Computed values

When a (11-20)-oriented C1 Ge1 Si2 surface (P3m1) (film thickness 8.6 Å) is calculated with DFT (LDA), the CBM depth below vacuum is 4.7 eV. When Ga substituting for Al (Ga(Al)) in intermetallic Pt6ZnAl (P4/mmm) (sublattice concentration 1/4) is calculated with DFT-PBEsol, the substitution energy E_sub is 1.1 eV.